First-principles data

* orthorhombic potassium tribromide (space group Pbcn, #60): r2SCAN+rVV10 formation energy -0.99 eV per atom
* orthorhombic Na6TiSi2O9 (space group Cmc21, #36): r²SCAN formation energy -2.58 eV per atom
* MgPtI6 (space group R-3): optB86b-vdW formation energy -0.38 eV per atom
* YPI (space group C2/m): rev-vdW-DF2 formation energy -1.25 eV per atom
* Li2MgSnTe4 (space group Pmn21): r2SCAN+rVV10 formation energy -0.76 eV per atom
* Li4MnRh6P6 (space group Im-3m): r²SCAN formation energy -0.74 eV per atom
* orthorhombic Sr3Au2O6 (strontium gold oxide) (space group Pmmm, #47): r²SCAN formation energy -1.87 eV per atom
* K2Ba2Pt (space group P-3m1): r²SCAN formation energy -0.43 eV per atom
* orthorhombic CsLi2Sb (cesium lithium antimonide) (space group Pmmn, #59): r²SCAN formation energy -0.71 eV per atom
* monoclinic LiTaSi2O7 (space group P21, #4): r²SCAN formation energy -2.97 eV per atom
* tetragonal KPd2H4 (potassium palladium hydride) (space group I4/mmm, #139): r2SCAN+rVV10 formation energy -0.04 eV per atom
* trigonal Hf-Ir-Au-Al compound Hf3IrAu2Al3 (space group P3m1, #156): r²SCAN formation energy -0.72 eV per atom
* Cu4TiS4 (space group I-42m): r2SCAN+rVV10 formation energy -0.72 eV per atom
* NaPtGe3 (space group I4mm): r²SCAN formation energy -0.27 eV per atom
* tetragonal Re2Pt4Si (rhenium platinum silicide) (space group P4/mmm, #123): r²SCAN formation energy -0.24 eV per atom
* trigonal PdCu2H2 (palladium copper hydride) (space group P-3m1, #164): r²SCAN formation energy 0.09 eV per atom
* trigonal Lu2AgCuTe4 (lutetium silver copper telluride) (space group P3m1, #156): r2SCAN+rVV10 formation energy -0.95 eV per atom
* monoclinic MgTaNbO6 (magnesium tantalum niobium oxide) (space group P21/c, #14): r²SCAN formation energy -3.07 eV per atom
* orthorhombic Sr3RhSi (strontium rhodium silicide) (space group Amm2, #38): r²SCAN formation energy -0.41 eV per atom
* monoclinic KSCl5 (space group C2, #5): r²SCAN formation energy -0.77 eV per atom
* rhombohedral Y2CSe (space group R-3m, #166): r²SCAN formation energy -1.41 eV per atom
* orthorhombic K-Cd compound KCd2 (space group Imma, #74): r²SCAN formation energy -0.09 eV per atom
* cubic Ti-Mo-Sn compound Ti2MoSn (space group Fm-3m, #225): r²SCAN formation energy -0.28 eV per atom
* tetragonal BaNbCoAs2 (barium niobium cobalt arsenide) (space group I-4m2, #119): r²SCAN formation energy -0.78 eV per atom